Computed values

alpha-Al2O3 (R-3c), interstitial P; r2SCAN meta-GGA; Bader charge of the P atom in charge state +5: 3.71 e; Bader charge of the P atom in charge state +4: 2.83 e; Bader charge of the P atom in charge state +3: 2.33 e; Bader charge of the P atom in charge state +1: 0.65 e; Bader charge of the P atom in charge state -1: -0.87 e; Bader charge of the P atom in charge state -3: -2.27 e
B4C (tetraboron carbide) (Cm), P_i; r2SCAN meta-GGA (remark: this charge state isn't settled; may be far off, from a poor partition); Bader charge of the P atom in charge state +3: 1.71 e; Bader charge of the P atom in charge state +2: -0.23 e; Bader charge of the P atom in charge state 0: -1.03 e; Bader charge of the P atom in charge state -1: -1.07 e; Bader charge of the P atom in charge state -3: -0.75 e